Calculated properties

Ni4TiGeO8 (R3m) was studied in hybrid DFT (HSE06), where its calculated min. direct gap equals 2.98 eV, its theoretical density equals 5.56 g/cm^3 and its decomposition energy (negative if stable) equals 79 meV atom⁻¹.
Within DFT (r2SCAN), the Ti₂LuNaO₆(110) surface (Pmn2₁) is found to have a specific surface energy of 1.30 J/m².
Within r2SCAN+rVV10, AlCdSbS (R3m) is found to have a total magnetic moment per atom of 0.00 Bohr magnetons per atom.
SnLa₂Te (C2/c) was studied in DFT (r2SCAN), where its theoretical density equals 6.13 g/cm^3, its decomposition energy (negative if stable) equals 4 meV atom⁻¹, its E_coh per atom equals 4.78 eV atom⁻¹ and its density of states at the Fermi energy equals 0.15 per eV per atom.
Within r2SCAN+rVV10, ScTlSe₂ (R3̄m) is found to have a theoretical density of 6.59 g/cm^3, a decomposition energy (negative if stable) of -45 meV atom⁻¹ and an E_coh per atom of 4.45 eV atom⁻¹.
Within DFT (r2SCAN), MnMgO₃ ilmenite is found to have a rigidity modulus of 102 GPa and an elastic modulus of 258 GPa.
Within r2SCAN+rVV10, the Pd₂SeI₂(110) surface (I4₁/amd) is found to have an ionization energy of 5.98 eV.
Sr₃BO₃P (P6₃/mmc) was studied in diffusion Monte Carlo on cohesion (with LDA's fixed nodes, against r2SCAN), where its change in cohesive energy on going from DFT to diffusion QMC equals -0.12 eV atom⁻¹.
Ga8BiAs7 (F-43m) was studied in r2SCAN+rVV10, where its total magnetic moment per atom equals 0.00 Bohr magnetons per atom.
Within DFT (r2SCAN), PaCF (R3̄m) is found to have a total magnetic moment per atom of 0.00 Bohr magnetons per atom.
Nb₂HfB₄ (Immm) was studied in DFT (r2SCAN), where its formation energy equals -0.93 eV atom⁻¹.
Co₆Mn₅Ge (Immm) was studied in DFT (r2SCAN), where its rigidity modulus equals 121 GPa and its elastic modulus equals 305 GPa.
Within DFT (r2SCAN), SnTiF₆ (Fm3̄m) is found to have a theoretical density of 3.01 g/cm^3, a decomposition energy (negative if stable) of 49 meV atom⁻¹ and an E_coh per atom of 4.81 eV atom⁻¹.
Na₇O₂Cl₃ (I4/mmm) was studied in DFT (r2SCAN), where its volume per atom equals 18.9 Å³ per atom.
Within hybrid DFT (HSE06), SrBaSiO₄ (P3̄m1) is found to have a calculated min. direct gap of 6.00 eV.
Within AFQMC on cohesion (with the RPA's size correction), InNaSe₂ (R3̄m) is found to have an AFQMC cohesive energy of 3.23 eV atom⁻¹ and a ratio of the correlation contribution to the total cohesive energy of 42.1 %.
V3CAs (Cmcm) was studied in DFT (r2SCAN), where its formation energy equals -0.60 eV atom⁻¹.
Ag₇Na₆ (R3̄m) was studied in DFT (r2SCAN), where its theoretical density equals 5.20 g/cm^3, its decomposition energy (negative if stable) equals 17 meV atom⁻¹, its E_coh per atom equals 2.08 eV atom⁻¹ and its density of states at the Fermi energy equals 0.30 per eV per atom.
Within diffusion Monte Carlo on cohesion (with LDA's fixed nodes, against r2SCAN), Be₂TeSe (P4̄m2) is found to have a change in cohesive energy on going from DFT to diffusion QMC of -0.12 eV atom⁻¹.
Within DFT (r2SCAN), the Rh₅Ca₂B₄(011) surface (Fmmm) is found to have a specific surface energy of 1.91 J/m².
Within hybrid DFT (HSE06), Rb₂GeTeO₆ (Imma) is found to have a calculated band-gap energy of 1.71 eV.
Ti₄O₅ (I4/m) was studied in the RPA on the bulk modulus (on r2SCAN's orbitals), where its bulk modulus in the random-phase approximation equals 212 GPa.
Zn₆Mo (Fm3̄m) was studied in DFT (r2SCAN), where its site magnetic moment (max.) equals 0.15 μ_B, its magnetisation μ0M equals 0.02 T, its abs(P(EF)) equals 72 % and its energy change from FM to the most stable non-FM ordering equals 4 meV per magnetic atom.
ThTe5 (Cmcm) was studied in rev-vdW-DF2, where its volume per atom equals 37.9 Å³ per atom.